Relaxed structures from a DFT study of these cases:
- solid Mg(C13H19N2)2 (C13H19N2 has SMILES CC(C)N=c1cccccc1[N-]C(C)C); molecular crystal
- gaseous Mg(C13H19N2)2 (C13H19N2 has SMILES CC(C)N=c1cccccc1[N-]C(C)C)

They can include metastable forms, forms that only their symmetry keeps from distorting, and reference structures, such as a clean host or a free molecule. Many lattices were held, and may come from another functional.

The crystal (Mg(C13H19N2)2), relaxed in rev-vdW-DF2 with the lattice free:
{"group": "P2_1/c", "cell": {"a": 9.464, "b": 18.117, "c": 16.486, "beta": 121.4}, "sites": [["C", "4e", 0.0158, 0.5395, 0.6444], ["C", "4e", 0.0437, 0.6988, 0.1601], ["C", "4e", 0.0663, 0.6029, 0.2697], ["C", "4e", 0.0869, 0.0723, 0.3028], ["C", "4e", 0.105, 0.2444, 0.3549], ["C", "4e", 0.1195, 0.5079, 0.3993], ["C", "4e", 0.1553, 0.5381, 0.7358], ["C", "4e", 0.1637, 0.7491, 0.1506], ["C", "4e", 0.1661, 0.572, 0.3686], ["C", "4e", 0.1677, 0.6951, 0.9268], ["C", "4e", 0.183, 0.0133, 0.3053], ["C", "4e", 0.185, 0.1457, 0.1024], ["C", "4e", 0.2212, 0.053, 0.6168], ["C", "4e", 0.2227, 0.1169, 0.6643], ["C", "4e", 0.2938, 0.1855, 0.6707], ["C", "4e", 0.3049, 0.0444, 0.5685], ["C", "4e", 0.3353, 0.6592, 0.9596], ["C", "4e", 0.3443, 0.6071, 0.5886], ["C", "4e", 0.3664, 0.1604, 0.1789], ["C", "4e", 0.3955, 0.2134, 0.6374], ["C", "4e", 0.4113, 0.0925, 0.56], ["C", "4e", 0.4145, 0.5861, 0.5262], ["C", "4e", 0.4171, 0.1229, 0.9352], ["C", "4e", 0.4433, 0.6606, 0.0684], ["C", "4e", 0.4664, 0.0888, 0.2033], ["C", "4e", 0.4677, 0.1656, 0.5934], ["H", "4e", 0.0012, 0.1567, 0.3972], ["H", "4e", 0.0121, 0.5844, 0.5987], ["H", "4e", 0.0612, 0.206, 0.8093], ["H", "4e", 0.0869, 0.6925, 0.8489], ["H", "4e", 0.1003, 0.724, 0.5805], ["H", "4e", 0.1044, 0.6668, 0.9582], ["H", "4e", 0.1087, 0.1959, 0.085], ["H", "4e", 0.1319, 0.1027, 0.1258], ["H", "4e", 0.1427, 0.1014, 0.3705], ["H", "4e", 0.1483, 0.0062, 0.6173], ["H", "4e", 0.1527, 0.1135, 0.7003], ["H", "4e", 0.1782, 0.1265, 0.0369], ["H", "4e", 0.1804, 0.2371, 0.9294], ["H", "4e", 0.1828, 0.7463, 0.4483], ["H", "4e", 0.1855, 0.2129, 0.3376], ["H", "4e", 0.2075, 0.0071, 0.973], ["H", "4e", 0.2111, 0.7071, 0.7053], ["H", "4e", 0.2197, 0.5843, 0.5611], ["H", "4e", 0.2504, 0.5802, 0.7544], ["H", "4e", 0.2669, 0.226, 0.7101], ["H", "4e", 0.2703, 0.7182, 0.1585], ["H", "4e", 0.2865, 0.5087, 0.0324], ["H", "4e", 0.2998, 0.0068, 0.3734], ["H", "4e", 0.3111, 0.6011, 0.9354], ["H", "4e", 0.3278, 0.1034, 0.8629], ["H", "4e", 0.3365, 0.6676, 0.5912], ["H", "4e", 0.3653, 0.1108, 0.9801], ["H", "4e", 0.3712, 0.1793, 0.2443], ["H", "4e", 0.3841, 0.629, 0.0998], ["H", "4e", 0.4018, 0.5977, 0.2426], ["H", "4e", 0.4172, 0.047, 0.2307], ["H", "4e", 0.4261, 0.5871, 0.6619], ["H", "4e", 0.4279, 0.1834, 0.9324], ["H", "4e", 0.4328, 0.1372, 0.405], ["H", "4e", 0.4338, 0.5256, 0.5302], ["H", "4e", 0.4592, 0.718, 0.0942], ["H", "4e", 0.4603, 0.0657, 0.1395], ["H", "4e", 0.4617, 0.0692, 0.5192], ["Mg", "4e", 0.3576, 0.6955, 0.366], ["N", "4e", 0.131, 0.6627, 0.2534], ["N", "4e", 0.3052, 0.6091, 0.427], ["N", "4e", 0.4155, 0.6982, 0.9165], ["N", "4e", 0.4404, 0.2156, 0.1469]]}

A free molecule (26 C, 38 H, 1 Mg and 4 N atoms), relaxed in rev-vdW-DF2:
69
pbc="F F F"
H -3.109 -4.377 4.562
H 4.338 3.317 -4.451
H -0.775 -4.036 4.799
H -4.512 -3.326 2.967
H 4.356 0.946 -4.478
H 2.942 4.681 -3.108
H 0.603 -2.631 3.688
H -3.999 -1.854 1.333
H 3.053 -0.524 -3.36
H 1.397 4.099 -1.566
H 0.858 -0.52 4.449
H 1.414 0.93 3.58
H 2.605 -0.185 4.299
H 2.821 -0.847 0.578
H 3.721 -0.271 2.005
H 2.466 0.758 1.27
H -2.036 -0.871 -2.276
H -2.014 0.838 -1.768
H -3.507 0.125 -2.424
H -4.226 0.335 1.279
H -4.871 0.724 -0.34
H -3.411 1.548 0.267
H 1.291 -2.701 -0.209
H 0.997 -3.8 -1.582
H -0.268 -2.654 -1.073
H 1.088 -1.159 -4.274
H -0.35 -1.848 -3.485
H 0.99 -2.917 -3.977
H 0.338 2.337 2.124
H -1.29 2.013 1.472
H -0.866 3.649 2.032
H -0.795 3.999 -1.729
H -1.436 4.717 -0.225
H -1.979 3.103 -0.751
H 2.023 -1.944 2.662
H -3.65 -1.427 -0.489
H 2.472 -1.934 -2.259
H 0.84 3.852 0.237
C -2.638 -3.67 3.875
C 3.638 2.807 -3.786
C -1.269 -3.454 4.014
C -3.452 -3.053 2.93
C 3.632 1.415 -3.802
C 2.818 3.6 -2.987
C -0.424 -2.592 3.324
C -3.133 -2.145 1.925
C 2.832 0.514 -3.108
C 1.867 3.237 -2.039
C -0.617 -1.68 2.247
C -1.918 -1.529 1.51
C 1.797 0.661 -2.141
C 1.39 1.985 -1.558
N 0.383 -0.917 1.789
N -1.866 -0.74 0.428
N 1.14 -0.397 -1.652
N 0.509 1.911 -0.55
C 1.637 -0.131 3.778
C 2.732 -0.284 1.52
C -2.628 -0.079 -1.794
C -3.948 0.587 0.245
C 0.821 -2.782 -1.202
C 0.746 -1.925 -3.564
C -0.477 2.758 1.515
C -1.11 3.778 -0.699
C 1.69 -0.906 2.453
C -3.059 -0.495 -0.386
C 1.382 -1.745 -2.177
C 0.017 3.12 0.113
Mg -0.008 0.007 -0.001
